DFT results

[r2SCAN meta-GGA] trigonal SrAgIO6 [P312]: energy separation to the next valence band of the same spin = 0.00 eV
[r2SCAN meta-GGA] orthorhombic barium ruthenium oxide BaRu2O6 [Pbam]: energy separation to the next valence band of the same spin = 0.00 eV
[r2SCAN meta-GGA] monoclinic potassium palladium indium oxide K3PdIn2O6 [C2/m]: energy separation to the next valence band of the same spin = 0.78 eV
[r2SCAN meta-GGA] tetragonal SrVH2O [I4/mcm]: energy separation to the next valence band of the same spin = 0.00 eV
[r2SCAN+rVV10] tetragonal potassium manganese arsenide KMnAs [P4/nmm]: energy separation to the next valence band of the same spin = 0.00 eV
[r2SCAN meta-GGA] SnRuSbO6 [P42nm]: energy separation to the next valence band of the same spin = 0.00 eV
[r2SCAN+rVV10] C10H6Cl4CuF2N2 [P-1]: energy separation to the next valence band of the same spin = 0.07 eV
[r2SCAN+U] spinel cobalt orthogermanate: energy separation to the next valence band of the same spin = 0.12 eV
[r2SCAN meta-GGA] orthorhombic calcium chromium nitride Ca5CrN5 [Pbcm]: energy separation to the next valence band of the same spin = 0.00 eV
[r2SCAN+U] triclinic chromium titanium fluoride CrTiF6 [P-1]: energy separation to the next valence band of the same spin = 2.14 eV
[r2SCAN+U] triclinic cadmium manganese protactinium oxide Cd2MnPaO6 [P-1]: energy separation to the next valence band of the same spin = 0.90 eV
[r2SCAN meta-GGA] monoclinic barium niobium vanadium sulfide Ba2NbVS6 [C2/m]: energy separation to the next valence band of the same spin = 0.04 eV
[r2SCAN+U] orthorhombic VO2 (vanadium dioxide) [Imm2]: energy separation to the next valence band of the same spin = 0.00 eV
[r2SCAN+rVV10] hexagonal LaGdH2I4 [P-6m2]: energy separation to the next valence band of the same spin = 0.28 eV
[r2SCAN+U] monoclinic vanadium fluoride V2F7 [C2/c]: energy separation to the next valence band of the same spin = 0.00 eV
[r2SCAN meta-GGA] orthorhombic Cu2FeGeS4 [Pmn21]: energy separation to the next valence band of the same spin = 0.00 eV
[r2SCAN+U] BaCr4Sb2O12 [I4/m]: energy separation to the next valence band of the same spin = 0.00 eV
[r2SCAN+U] trigonal radium nickel fluoride RaNi2F6 [P-31m]: energy separation to the next valence band of the same spin = 0.02 eV
[r2SCAN meta-GGA] cubic calcium plutonium fluoride CaPuF6 [Fm-3m]: energy separation to the next valence band of the same spin = 0.28 eV
[r2SCAN+U] KLiCoO3 [Cmcm]: energy separation to the next valence band of the same spin = 0.24 eV
[r2SCAN+rVV10] monoclinic thallium plutonium chloride TlPuCl4 [C2/c]: energy separation to the next valence band of the same spin = 0.00 eV, energy distance to the opposite-spin VBM = 1.90 eV
[r2SCAN meta-GGA] monoclinic lanthanum rhenium oxide La5Re2O12 [C2/m]: energy separation to the next valence band of the same spin = 0.03 eV
[r2SCAN+U+rVV10] tetragonal Tl3Mn2Cl2F5 [I4/mmm]: energy separation to the next valence band of the same spin = 0.00 eV
[r2SCAN+rVV10] rhombohedral potassium holmium neptunium sulfide K3Ho3NpS8 [R-3m]: energy separation to the next valence band of the same spin = 0.02 eV
[r2SCAN+rVV10] FrAgNpSe3 [Cmcm]: energy separation to the next valence band of the same spin = 0.01 eV
[r2SCAN+U+rVV10] monoclinic francium titanium iodide FrTiI3 [C2/m]: energy separation to the next valence band of the same spin = 0.00 eV
[r2SCAN meta-GGA] CsAgF3 [I4/mcm]: energy separation to the next valence band of the same spin = 0.56 eV
[r2SCAN+rVV10] monoclinic francium rubidium vanadium selenide FrRbVSe3 [C2/m]: energy separation to the next valence band of the same spin = 0.00 eV
[r2SCAN+U] tetragonal lithium cerium plutonium fluoride Li2CePuF8 [I-4]: energy separation to the next valence band of the same spin = 0.13 eV
[r2SCAN meta-GGA] cubic cesium lead palladium fluoride Cs2PbPdF6 [Fm-3m]: energy separation to the next valence band of the same spin = 0.44 eV
[r2SCAN+U] trigonal barium strontium molybdenum oxide Ba3SrMo2O9 [P-3m1]: energy separation to the next valence band of the same spin = 0.00 eV
[r2SCAN meta-GGA] hexagonal copper vanadium sulfide CuVS2 [P63/mmc]: energy separation to the next valence band of the same spin = 0.00 eV